Simulation summary

| formula | space group | system | theory | remark | result |
|---|---|---|---|---|---|
| In₂TeSe₂ | I4₁md | Te-site N (N_Te) | r2SCAN+rVV10 with HSE06 band edges | - | unpaired-electron count n_unp at a net charge of 0 1; unpaired-electron count n_unp at a net charge of -1 0.00 |
| cubic Y₂O₃ | - | Y-site Si complexed with an Y vacancy defect (Si_Y–Vac_Y) | DFT (r2SCAN) | the host may rearrange around Si_Y–v_Y(+1); the host may rearrange around Si_Y–v_Y(0) | metastable E(1+/0) - E_VBM 1.01 eV |
| Mg₂ZnSeS₂ | Cmc2₁ | Mg-site Ni (Ni_Mg) | hybrid DFT (HSE06) | - | E(1+/0) - E_VBM 0.13 eV; E_CBM - E(1+/0) 3.68 eV; E(0/1−) - E_VBM 2.67 eV; E_CBM - E(0/1−) 1.14 eV |
| baddeleyite (ZrO₂) | - | O-site N complexed with Zr-site Y (N_O–Y_Zr) | DFT (r2SCAN) | - | E(4+/3+) - E_VBM 0.28 eV; E(3+/1+) - E_VBM 0.90 eV; E(1+/2−) - E_VBM 1.35 eV |
| Ba₂Si₃O₈ | P2₁ | neutral O vacancy defect (Vac_O), site 2a at 0.5 0.36 0.71, O-rich | DFT (r2SCAN) | - | defect formation energy (no ionic relaxation) 6.63 eV; Δμ_tot 0.0 μB |
| Ba₄TiSb₄ | P4₂/nmc | Ti-site Ta (Ta_Ti) | hybrid DFT (HSE06) | further charges may be stable | E(1+/0) - E_VBM 1.06 eV; E_CBM - E(1+/0) 0.03 eV |
| GaSb | - | migration of the Hf interstitial, 1+ charge state, unpaired electrons: 3 | RPA+ on HSE06's orbitals | If the spin changes on the way, to 1 unpaired electrons, the barrier in r2SCAN could be as low as 1.19 eV | activation energy for 3D migration 1.61 eV |
| Ba₄SiP₄ | P4̄3n | neutral P vacancy defect (Vac_P), site 24i at 0.1 0.35 0.61, P-rich | r2SCAN+rVV10 | - | E_form 2.94 eV |